With GGA-PBEsol, we obtain for asymmetric CSL boundary of fcc Cu with an N interstitial, Σ75, 52.2°, (3 -4 0)/(2 -11 10) (rank 82 among 90 sites, lowest MLIP energy first, solute density 1.04 nm⁻²) (remark: not checked against measurements) a segregation energy, E_seg = E(segregated) − E(most stable site in bulk Cu) of -0.08 eV.